{"compound": "Sc3Ni", "space_group": "Cmcm, orthorhombic", "system": "-1.5% biaxial strain in the (001) plane", "method": "GGA-PBEsol", "density of states within about 0.2 eV of the Fermi energy [states/eV per atom]": 1.445, "energy difference ΔE with respect to the unstrained lattice [meV/atom]": 2.788, "mean in-plane stress σ∥ (positive = tensile) [GPa]": -1.740}
{"compound": "Zr8Mo", "space_group": "I4/mmm, tetragonal", "method": "BEEF-vdW", "density of states within about 0.2 eV of the Fermi energy [states/eV per atom]": 1.644}
{"compound": "rock-salt TaC", "space_group": "Fm-3m", "method": "HSE", "density of states within about 0.2 eV of the Fermi energy [states/eV per atom]": 0.251, "Fermi velocity averaged over the Fermi surface [10⁵ m/s]": 11.98}
{"compound": "CuAg7", "space_group": "Fm-3m", "system": "+2% biaxial strain in the (100) plane", "method": "GGA-PBEsol", "density of states within about 0.2 eV of the Fermi energy [states/eV per atom]": 0.272, "energy difference ΔE with respect to the unstrained lattice [meV/atom]": 7.730, "mean in-plane stress σ∥ (positive = tensile) [GPa]": 3.796}
{"compound": "Sc4ZrAg5", "space_group": "P4/mmm, tetragonal", "method": "GGA-PBEsol", "density of states within about 0.2 eV of the Fermi energy [states/eV per atom]": 0.949}
{"compound": "Ta3CrW2C3", "space_group": "P3m1, trigonal", "system": "on the lattice of Ta3NbW2C3", "method": "BEEF-vdW", "density of states within about 0.2 eV of the Fermi energy [states/eV per atom]": 0.446}
{"compound": "Zn2GeAs3", "space_group": "Cm, monoclinic", "method": "GGA-PBEsol", "remark": "doubtful: it relaxed to a cell whose proportions differ from the given one's by over 8%", "density of states within about 0.2 eV of the Fermi energy [states/eV per atom]": 0.354}
{"compound": "Co3Pd5", "space_group": "Pmm2, orthorhombic", "method": "HSE", "remark": "doubtful: the cell isn't fully relaxed", "density of states within about 0.2 eV of the Fermi energy [states/eV per atom]": 0.380, "spin polarization P close to the Fermi level [%]": -31.26, "highest spin moment of any atom [μ_B]": 2.425}
{"compound": "BaAg2SbSi", "space_group": "I4mm", "system": "on the lattice of BaAg2GeSi", "method": "r²SCAN", "density of states within about 0.2 eV of the Fermi energy [states/eV per atom]": 0.272}
{"compound": "bismuth monotelluride", "space_group": "Fm-3m, cubic", "system": "+1.5% biaxial strain in the (001) plane", "method": "HSE", "density of states within about 0.2 eV of the Fermi energy [states/eV per atom]": 0.763, "Fermi velocity averaged over the Fermi surface [10⁵ m/s]": 12.24}
{"compound": "Nb3Pt4", "space_group": "I4/mmm, tetragonal", "method": "GGA-PBEsol", "density of states within about 0.2 eV of the Fermi energy [states/eV per atom]": 0.640}
{"compound": "oP10-iron tetraboride", "system": "+1% uniaxial strain along [010]", "method": "GGA-PBEsol", "density of states within about 0.2 eV of the Fermi energy [states/eV per atom]": 0.362, "energy difference ΔE with respect to the unstrained lattice [meV/atom]": 1.401, "uniaxial stress σ (positive in tension) [GPa]": 6.499}
{"compound": "NbV2Si", "space_group": "Ama2, orthorhombic", "system": "+1% biaxial strain in the (100) plane", "method": "TASK", "density of states within about 0.2 eV of the Fermi energy [states/eV per atom]": 1.287}
{"compound": "MgHf2Pt4Zn", "space_group": "R-3m", "method": "OFR2", "density of states within about 0.2 eV of the Fermi energy [states/eV per atom]": 0.486}
{"compound": "L12 TiCo3", "space_group": "Pm-3m", "method": "LDA", "density of states within about 0.2 eV of the Fermi energy [states/eV per atom]": 1.350, "Fermi velocity averaged over the Fermi surface [10⁵ m/s]": 2.428, "highest spin moment of any atom [μ_B]": 0.000}
{"compound": "Ge2Ga2Te5", "space_group": "P-3m1, trigonal", "system": "+1% biaxial strain in the (0001) plane", "method": "MN12-SX", "density of states within about 0.2 eV of the Fermi energy [states/eV per atom]": 0.185}
{"compound": "Pd2AgCu2In", "space_group": "P3m1, trigonal", "system": "on the lattice of Ni2AgCu2In", "method": "GGA-PBEsol", "density of states within about 0.2 eV of the Fermi energy [states/eV per atom]": 0.311}
{"compound": "NbW2", "space_group": "Fd-3m, cubic", "method": "r²SCAN", "density of states within about 0.2 eV of the Fermi energy [states/eV per atom]": 1.001, "GH [GPa]": 83.73, "Young's modulus (Voigt–Reuss–Hill average) [GPa]": 226.6, "C11 [GPa]": 340.9, "C12 [GPa]": 216.2, "C44 [GPa]": 102.0}
{"compound": "1T-niobium(IV) selenide", "method": "HSE06+D3(BJ)", "density of states within about 0.2 eV of the Fermi energy [states/eV per atom]": 0.451, "Fermi velocity averaged over the Fermi surface [10⁵ m/s]": 6.038}
{"compound": "D019 MoCo3", "method": "GGA-PBEsol", "density of states within about 0.2 eV of the Fermi energy [states/eV per atom]": 0.824, "spin polarization P close to the Fermi level [%]": -1.16, "highest spin moment of any atom [μ_B]": 0.311}
{"compound": "PtRe2Se2Te4", "space_group": "P-6m2", "method": "HSE", "density of states within about 0.2 eV of the Fermi energy [states/eV per atom]": 0.335, "spin polarization P close to the Fermi level [%]": 46.60, "highest spin moment of any atom [μ_B]": 1.129}
{"compound": "Ti2Nb2AgCu5", "space_group": "P4mm, tetragonal", "method": "r²SCAN", "density of states within about 0.2 eV of the Fermi energy [states/eV per atom]": 0.620, "spin polarization P close to the Fermi level [%]": 4.82, "highest spin moment of any atom [μ_B]": 0.347}
{"compound": "CoNi2Si2", "space_group": "I4/mmm, tetragonal", "method": "LDA", "density of states within about 0.2 eV of the Fermi energy [states/eV per atom]": 0.792, "spin polarization P close to the Fermi level [%]": -8.70, "highest spin moment of any atom [μ_B]": 0.724}
{"compound": "NiAs-type IrSn", "method": "r²SCAN", "density of states within about 0.2 eV of the Fermi energy [states/eV per atom]": 0.374, "Fermi velocity averaged over the Fermi surface [10⁵ m/s]": 8.183}